RPBE on rescaled r²SCAN geometries gives Br bound to the Ni vacancy in nickel monosilicide (NiSi) in Pnma, #62 (remark: not checked against measurements; the small cell strains the interstitial, raising its energy) a log10 of the vacancies per host atom needed to trap half of the Br (100 °C) of -24.2, a log10 of the vacancies per host atom needed to trap half of the Br (400 °C) of -13.6 and a log10 of the vacancies per host atom needed to trap half of the Br (800 °C) of -8.7. r²SCAN+rVV10 on rescaled r²SCAN geometries predicts that Br trapped at a vacancy of Ni in Ni2Al3 in P-3m1 (remark: not checked against measurements; the lowest interstitial has a host atom off its site, which may take a high barrier to reach) has a log10 of the vacancies per host atom needed to trap half of the Br (100 °C) of -20.0, a log10 of the vacancies per host atom needed to trap half of the Br (400 °C) of -11.0 and a log10 of the vacancies per host atom needed to trap half of the Br (800 °C) of -6.7.